First-principles data

Task: estimate the r²SCAN result for Sr3NiCu2 [C2/m].
Answer: net magnetic moment μ 0.00 μB/atom

Q: What does r²SCAN give for tetragonal TaGaSn [P4/nmm, no. 129]?
A: The modulus of rigidity (G) is 50.4 GPa and the tensile modulus is 133 GPa.

Task: estimate the r²SCAN result for monoclinic Mn5Fe2 [C2/m, no. 12].
Answer: enthalpy of formation 0.08 eV/atom

Task: estimate the rev-vdW-DF2 result for monoclinic YCI [C2/m, no. 12].
Answer: mass density 5.17 g/cm³, energy above the convex hull of competing phases -34 meV per atom and DOS at the Fermi level 0.29 per eV per atom

Task: estimate the r²SCAN result for tetragonal Ni9Pt [P4/m, no. 83].
Answer: net magnetic moment μ 0.72 μB/atom

Q: What does r²SCAN+D4 give for monoclinic W12Po2Se11S11 [Cm, no. 8]?
A: The cell volume per atom is 20.3 Å³/atom.

Task: estimate the r²SCAN result for the (10-1) surface plane of triclinic Mg3Hf5O13 [P-1, no. 2].
Answer: γ_surf 1.45 J/m²

Task: estimate the r²SCAN result for the (0001) surface plane of trigonal ditantalum nitride [P-3m1, no. 164].
Answer: vacuum work function 4.92 eV